Simulation summary

1. α-quartz SiO2 in P3221, Ga on Si's site next to interstitial K, charge +1, spin 1/2, about C1 symmetry, nucleus: K with 8 O at 2.42 to 3.07 Å, part of the defect, 3.27 Å from the atom with the most spin: PBEsol on HSE06 geometries (remark: HSE06, which gave the structure, may spread the hole too far) e²qQ/h of ³⁹K -5.38 MHz, Voronoi atomic spin population ρ -0.001 electrons
2. gaseous Mo(MeCp), name: (methylcyclopentadienyl)molybdenum: binary-encounter-Bethe (BEB) theory on G0W0 levels//ωB97X-D3(BJ) (remark: not checked against measurements) total electron ionization cross section at 50 eV 22.5 Å², total electron ionization cross section at 70 eV 23.1 Å², total electron ionization cross section at 100 eV 22.0 Å², total electron ionization cross section at 200 eV 17.1 Å², total electron ionization cross section at 500 eV 9.86 Å², total electron ionization cross section at 1000 eV 5.94 Å²
3. amorphous indium gallium zinc oxide with an atomic ratio of In:Ga:Zn = 1:3:6, O atom (bonded to 2 Ga and 1 Zn; 2.60 Å from the defect) at interstitial H (charge -1; as H on metal; nearest metals Zn at 1.6 Å, Zn at 1.8 Å, Zn at 2.6 Å, Ga at 2.9 Å and Ga at 3.4 Å): LAK on r2SCAN geometries (remark: such values missed their lab check; a learned potential made the glass; usually not the lowest form at this charge; includes a lasting rearrangement of the glass) oxygen-17 quadrupolar coupling C_Q 4.12 MHz
4. clean TiN(100), ordered monolayer of the carboxylic acid C19H38O2 (R-COOH → RCOO* + ½ H2, R = octadecyl), 4.48 × 10¹⁴ molecules/cm², 2 per cell: BEEF-vdW on rev-vdW-DF2 geometries (remark: not checked against measurements) grafting energy per molecule from the vapour onto the ungrafted surface (favourable when negative) -3.41 eV, bare-surface work function Φ0 3.14 eV
5. wurtzite GaN, Cd–Ga complex (Cd_Ga–Ga_i), charge +1, spin 1/2, about Cs symmetry, nucleus: N with 3 Ga at 1.90 to 1.92 Å and 1 Cd at 2.21 Å, 2.73 Å from the atom with the most spin, mean of 2 alike: r2SCAN on HSE06 geometries (remark: this charge is never the stable one; in a test radical the isotropic part was over 25% off the all-electron value) ¹⁴N isotropic hyperfine coupling constant 41.1 MHz, ¹⁴N dipolar HFCC A_dip (A∥ = A_iso + 2A_dip) 5.11 MHz
6. gas-phase abstraction Pt(CH3)3Cp + O → Pt(CH2)(CH3)2Cp + OH: ωB97M-V//ωB97X-D3(BJ) (remark: this method missed its lab check on activation energies) activation enthalpy ΔH‡ at 298 K for the triplet pathway from isolated reactants -1.3 kJ/mol
7. gaseous PdO, name: palladium monoxide: binary-encounter-Bethe (BEB) theory on G0W0 levels//ωB97X-D3(BJ) (remark: not checked against measurements) maximum total EI cross section 8.56 Å², electron ionization (EI) cross-section peak energy 84 eV
8. Al3Cu2 in P-3m1, substrate-free layer, 0.41 nm thick, parallel to the (11-20) plane, conduction along [1-100] at 300 K, 2 atomic planes thick: PBEsol on rescaled r2SCAN geometries (remark: not checked against measurements) Sharvin conductance per unit width 4.18 G₀/nm, ballistic conductance per unit cross-sectional area 0.791 ×10¹⁵ S/m², Sharvin conductance per unit area relative to the bulk value 1.34, ratio of electrical conductivity to that of the bulk for a common constant relaxation time 1.12
9. rutile O2Sn in P42/mnm, Zn–vacancy complex (Zn_Sn–V_O), charge +1, spin 1/2, about Cs symmetry, nucleus: O with 2 Sn at 2.15 to 2.17 Å and 1 Zn at 2.30 Å, with the most spin: hybrid DFT (HSE06) isotropic ¹⁷O hyperfine constant A_iso -51.4 MHz, ¹⁷O anisotropic HFCC A_aniso (A∥ = A_iso + 2A_aniso) -134 MHz, oxygen-17 quadrupole coupling constant (QCC) -13.9 MHz, quadrupolar asymmetry parameter ηQ 0.38, Voronoi atomic spin population ρ 0.922 electrons, s contribution to the site's PAW-sphere spin magnetisation 0.013 electrons
10. HfOF2 in amorphous form, ligand transfer F* + BCl3 → Cl* + BFCl2, which hands Cl to a top Hf atom (originally bonded to 6 F), lateral cell area of 1.39 nm²: ωB97M-V//r2SCAN+rVV10 (remark: not checked against measurements; one site of one small amorphous model) pre-reaction adsorption energy, negative for a bound state -0.72 eV, E_rxn, isolated reactants to isolated products -0.36 eV, energy of the adsorbed products relative to the separated reactants, before desorption -0.72 eV, E_des of the gaseous product 0.35 eV
11. In(OH)2(H2O)–PH2 + H2O (aqueous In–P cleavage, InP cluster model), hydrolysis pathway, in pure water, 3 extra water molecules treated explicitly: PBE0-D3(BJ)/SMD//B3LYP-D4 (remark: this method missed its lab check; includes the metal's uptake of water; the metal may hold too few waters) Gibbs free energy of the reactant complex relative to the separated reactants at 25 °C -10.5 kJ/mol
12. the gas-phase dissociation MoO2(NH2)(iPr-amd) → MoO2(NH2) + iPr-amd, iPr-amd: N,N'-diisopropylacetamidinato: PBE0-D3(BJ)//ωB97X-D3(BJ) (remark: not checked against measurements) bond dissociation energy D_0 3.78 eV
13. CoSi2 in Fm-3m, randomly distributed Ni_Co substitutional defects, c = 5.8/100 per lattice site, or 17% relative to Co sites only: DFT-PBEsol typical spacing from one nickel atom to the closest other nickel atom 3.75 angstrom, typical separation of Ni from its nearest Co neighbour 3.74 angstrom, typical separation of Ni from its nearest Si neighbour 2.31 angstrom, typical spacing from one cobalt atom to the closest other cobalt atom 3.75 angstrom, typical separation of Co from its nearest Si neighbour 2.28 angstrom, typical spacing from one silicon atom to the closest other silicon atom 2.64 angstrom
14. fluorinated monoclinic HfO2(-111), with 18.3 F per nm², reaction Hf* + F* + Sn(acac)2(g) → Hf(acac)* + SnF(acac)(g) at a top Hf atom (originally bonded to 6 F; already out on the surface, 6.3 Å from its lattice site), in a rebuilt form of the surface, 1.31 nm² cell: r2SCAN+rVV10 (remark: not checked against measurements; the surface has many rebuilt forms, and lower ones may exist; the surface is metastable, as it has a lower form) ΔE_uptake of the ligand -1.29 eV
15. H2 on clean In0.5Ga0.5As(110), intact molecule, surface coverage 0.69 nm^-2: ωB97M-V//r2SCAN+rVV10 (remark: the same calculation in r2SCAN+rVV10 missed its lab check; the alloy is an ordered stand-in) adsorption energy E_ads (negative = exothermic) -0.12 eV
16. OsAl in Pm-3m, free-standing 1.95 nm thick (100) film, 13 atomic layers, both faces Al-terminated: PBEsol + non-self-consistent spin-orbit coupling on rescaled r2SCAN geometries g(EF), electronic density of states per atom at the Fermi level 0.560 states/(eV atom)